| Compound | Symmetry | Method | Result | experiment |
|---|---|---|---|---|
| LuAlO3 (lutetium orthoaluminate) | P63/mmc, No. 194 | DFT (r2SCAN) | density 7.35 g/cm³; energy above competing phases 83 meV/atom; cohesive energy 6.82 eV/atom | LuAlO3 (perovskite, Pnma): density 8.34 g/cm³ (single crystal) |
| Ca3Sc2Hf5N10 | C2/m, No. 12 | DFT (r2SCAN) | density 8.38 g/cm³; cohesive energy 6.61 eV/atom; states at Fermi level 0.132 per eV per atom | - |
| GaHf2TaO8 | Imm2 | DFT (r2SCAN) | density 8.68 g/cm³; energy above competing phases 57 meV/atom; cohesive energy 7.04 eV/atom | - |
| NaCa6GdF16 | P-6m2 | PBE0 | density 3.95 g/cm³; energy above competing phases 196 meV/atom | - |
| LaRu2Si | I41/amd | r2SCAN+rVV10 | density 8.14 g/cm³; energy above competing phases 26 meV/atom; cohesive energy 6.21 eV/atom; states at Fermi level 0.53 per eV per atom | - |
| GeSiS3 | P-1, No. 2 | r2SCAN+rVV10 | density 2.76 g/cm³; energy above competing phases 33 meV/atom; cohesive energy 4.15 eV/atom | - |
| t-lanthanum orthovanadate | - | r2SCAN+U | density 4.62 g/cm³; energy above competing phases -170 meV/atom | - |
| Co5MnAu6O12 | C2/m | r2SCAN+U | density 10.64 g/cm³; energy above competing phases 23 meV/atom | - |
| Li4Cd3Ga | P-4m2, No. 115 | r2SCAN+rVV10 | density 5.23 g/cm³; energy above competing phases 5 meV/atom; cohesive energy 1.96 eV/atom; states at Fermi level 0.26 per eV per atom | - |
| Zn2SbI | I-42d, No. 122 | r2SCAN+rVV10 | density 5.19 g/cm³; energy above competing phases 40 meV/atom; cohesive energy 2.14 eV/atom | - |
| GeS2 | I213 | r2SCAN+rVV10 | density 2.55 g/cm³; energy above competing phases 38 meV/atom; cohesive energy 3.77 eV/atom | GeS2 (orthorhombic, Fdd2): density 2.94 g/cm³ (single crystal); GeS2 (phase not stated): cohesive energy 3.63 eV per atom (heats of formation) |
| KCuZrSe3 | Cmcm | DFT (PBEsol) | density 5.08 g/cm³; energy above competing phases -54 meV/atom | - |